DFT results

r2SCAN ΔSCF gives a Ga atom (neighbours O at 1.86, 1.87, 1.89, 1.92 and 2.13 Å; nearest metal Ga at 2.88 Å; 2.5 Å from the defect) at interstitial H (charge +1; as a hydroxyl; nearest metals Ga at 2.5 Å, In at 2.6 Å, In at 2.7 Å, In at 2.9 Å and Ga at 2.9 Å) in amorphous InGaZnO4 (remark: not checked against measurements; a learned potential made the glass; includes a lasting rearrangement of the glass; without the cell's charged background, about 0.2 eV higher per unit of positive charge) a Ga 2p core-level binding energy shift relative to the Ga average in the defect-free film of 0.08 eV.

PBEsol ΔSCF on r2SCAN geometries gives N on O's site in β-Ga2O3 (space group C2/m) (charge -1, on the O site with 4 Ga at 1.87 to 2.07 Å, atom: Ga with 1 N at 1.85 Å and 3 O at 1.87 Å, 1.8 Å from the defect) (remark: such values missed their lab check, which had only other elements) a ΔEB(Ga 2p) relative to the same site in the perfect lattice of -0.84 eV and a Ga 2p XPS chemical shift vs. the mean of all gallium sites in the defect-free crystal of -0.77 eV.